Computed values

| Formula | Symmetry | Method | Result |
|---|---|---|---|
| CuAlS₂O₈ | C2/m | r²SCAN shifted to the HSE06 gap | refractive index at 589 nm (along b) 1.61; refractive index at 589 nm (at 7° from a) 1.61; refractive index at 589 nm (nearly perpendicular to the ab plane) 1.63 |
| AlInBa₂Te₅ | Cmc2₁ | r²SCAN+rVV10 shifted to the HSE06 gap | refractive index at 589 nm (along a) 3.32; refractive index at 589 nm (along b) 3.14; refractive index at 589 nm (along c) 2.92 |
| C₁₂H₁₆Cl₂O₃S | P1̄ | r²SCAN+rVV10 shifted to the HSE06 gap | refractive index at 589 nm (at 18° from a) 1.59; refractive index at 589 nm (at 27° from c) 1.75; refractive index at 589 nm (at 27° from b) 1.82 |
| IrTaSe₄ | Cm | r²SCAN+rVV10 shifted to the HSE06 gap | refractive index at 589 nm (along b) 3.37; refractive index at 589 nm (perpendicular to the bc plane) 3.38; refractive index at 589 nm (along c) 4.24 |
| PdPTe | Pbcn | r²SCAN+rVV10 shifted to the HSE06 gap | refractive index at 589 nm (along a) 3.58; refractive index at 589 nm (along b) 5.75; refractive index at 589 nm (along c) 5.24 |
| GaZnLiF₆ | P4₂nm | r²SCAN shifted to the HSE06 gap | refractive index at 589 nm (across c) 1.46; refractive index at 589 nm (along c) 1.48 |
| Co₂Tl₃KCl₈ | P3̄m1 | r²SCAN+U+rVV10 shifted to the HSE06 gap | refractive index at 589 nm (across c) 1.83; refractive index at 589 nm (along c) 1.91 |
| BiBaAsO₆ | P312 | r²SCAN shifted to the HSE06 gap | refractive index at 589 nm (across c) 2.05; refractive index at 589 nm (along c) 1.91 |
| beta-RbSiH₃ | - | r²SCAN shifted to the HSE06 gap | refractive index at 589 nm (at 40° from c) 1.93; refractive index at 589 nm (at 21° from a) 1.99; refractive index at 589 nm (along b) 2.02 |
| PbTl₂Cl₈ | C2/m | r²SCAN+rVV10 shifted to the HSE06 gap | refractive index at 589 nm (nearly perpendicular to the ab plane) 2.03; refractive index at 589 nm (along b) 2.03; refractive index at 589 nm (at 3° from a) 2.28 |
| Cu₂LiNaO₄ | Cm | r²SCAN shifted to the HSE06 gap | refractive index at 589 nm (at 50° from c) 1.68; refractive index at 589 nm (at 16° from a) 2.35; refractive index at 589 nm (along b) 2.69 |
| Bi₃KO₄I₂ | Amm2 | r²SCAN shifted to the HSE06 gap | refractive index at 589 nm (along a) 2.53; refractive index at 589 nm (along b) 2.55; refractive index at 589 nm (along c) 2.35 |
| K₂Se₂O₇ | C2/c | r²SCAN shifted to the HSE06 gap | refractive index at 589 nm (at 14° from c) 1.66; refractive index at 589 nm (at 18° from a) 1.67; refractive index at 589 nm (along b) 1.67 |
| MnNa₂GeS₄ | I4̄ | r²SCAN shifted to the HSE06 gap | refractive index at 589 nm (across c) 2.16; refractive index at 589 nm (along c) 2.11 |
| Rb2NaAgSe2 | Ibam | r²SCAN+rVV10 shifted to the HSE06 gap | refractive index at 589 nm (along a) 2.31; refractive index at 589 nm (along b) 2.30; refractive index at 589 nm (along c) 2.35 |
| RuCaRbCl₆ | P312 | r²SCAN+rVV10 shifted to the HSE06 gap | refractive index at 589 nm (across c) 1.80; refractive index at 589 nm (along c) 1.75 |